Calculations on an O atom (bonded to 1 In, 1 Ga and 1 Zn; 2.87 Å from the defect) at interstitial H (charge -1; as H on metal; nearest metals Ga at 1.6 Å, In at 2.5 Å, In at 2.5 Å, Zn at 2.6 Å and Ga at 2.6 Å) in low-density a-InGaZnO4 (ρ = 5.53 g/cm³) with r²SCAN (remark: not checked against measurements; a learned potential made the glass; usually not the lowest form at this charge; without the cell's charged background, about 0.2 eV higher per unit of positive charge; with the core hole its sign may differ) yield an O 1s binding energy shift in the initial-state approximation, relative to the O mean in the pristine film of -0.31 eV and an initial-state O 1s core-level binding energy shift relative to the same atom in the defect-free structure of -0.17 eV.